Calculated properties

Crystal  Space group  Case  Theory  Remark  Result
ScGa3Al3N7  Cm, #8  Cd-for-Al substitution (Cd_{Al}) (site 2 of 3), 1 in 9  PBEsol+SOC  -  net magnetic moment of the simulation cell (spin only) 0.998 μ_B; largest on-site spin moment 0.261 μ_B; magnitude of the largest atomic orbital magnetic moment 0.004 μ_B
Ba2Se3S  P1  P substituting for Se (site 2 of 3), 1 in 18  r2SCAN  -  net magnetic moment of the simulation cell (spin only) 1 μ_B; largest on-site spin moment 0.297 μ_B
B20 CoSi  P213, #198  Be-for-Si substitution (Be_{Si}), 12.5% Be  PBEsol  doubtful: the moment doesn't fit the electron count, so bands are partly filled on this k-mesh  net magnetic moment of the simulation cell (spin only) 1.733 μ_B; largest on-site spin moment 0.257 μ_B
KLiZnO2  C2/m  Bi substituting for Zn, 1 in 6  optB88-vdW  -  net magnetic moment of the simulation cell (spin only) 0.999 μ_B; largest on-site spin moment 0.318 μ_B
SrWO4  C2/c, #15  Cd-for-W substitution (Cd_{W}), 1 in 4  vdW-DF-cx  -  net magnetic moment of the simulation cell (spin only) 4 μ_B; largest on-site spin moment 0.826 μ_B
Ba3SrTa2O9  P-3m1  Se substituting for Ta, 1 in 4  r2SCAN  -  net magnetic moment of the simulation cell (spin only) 1 μ_B; largest on-site spin moment 0.175 μ_B
Cu3PS4  Pmn21, #31  Sb-for-S substitution (Sb_{S}) (site 2 of 3), 3.12% Sb  PBEsol  doubtful  net magnetic moment of the simulation cell (spin only) 0.247 μ_B; largest on-site spin moment 0.034 μ_B
MgFeC2O6  R-3, #148  Cd-for-Fe substitution (Cd_{Fe}), 1 in 4  HSE06  -  net magnetic moment of the simulation cell (spin only) 12 μ_B; largest on-site spin moment 3.655 μ_B